Computed values

With optB88-vdW, we obtain for Ag3AuAl4 in I4mm (remark: doubtful: it includes the strain energy of another functional's geometry) a mixing enthalpy with respect to P4/nmm AuAl and P4/nmm AgAl of 8.691 meV/atom.